[r²SCAN on HSE06 geometries] GaN (gallium nitride), Ge-N pair (Ge_Ga–N_i), charge +1, spin 1/2, about C1 symmetry, nucleus: N with 4 Ga at 1.93 to 1.96 Å, 2.83 Å from the atom with the most spin: quadrupole coupling eQVzz/h of ¹⁴N = -0.47 MHz, net spin on the atom (in its Voronoi cell) = 0.043 electrons
[r²SCAN on HSE06 geometries] β-Si3N4 (space group P63/m), Pd on Si's site, charge +1, spin 1/2, about Cs symmetry, nucleus: N with 2 Si at 1.72 to 1.74 Å and 1 Pd at 1.96 Å, 1.96 Å from the atom with the most spin, mean of 2 alike: quadrupole coupling eQVzz/h of ¹⁴N = 3.45 MHz, net spin on the atom (in its Voronoi cell) = 0.147 electrons
[r²SCAN on HSE06 geometries] AlN (aluminum nitride), Hf-O pair (HfAl–ON), charge -1, spin 1/2, about Cs symmetry, nucleus: N with 4 Al at 1.87 to 1.94 Å, 4.12 Å from the atom with the most spin, mean of 2 alike: quadrupole coupling eQVzz/h of ¹⁴N = -0.24 MHz, net spin on the atom (in its Voronoi cell) = 0.017 electrons
[r²SCAN on HSE06 geometries] h-boron nitride, C-Mg pair (CB–MgB), at the measured lattice, charge +1, spin 1/2, about C1 symmetry, nucleus: N with 3 B at 1.45 to 1.46 Å, 2.41 Å from the atom with the most spin (remark: the sign means little, as η is near 1): quadrupole coupling eQVzz/h of ¹⁴N = 0.22 MHz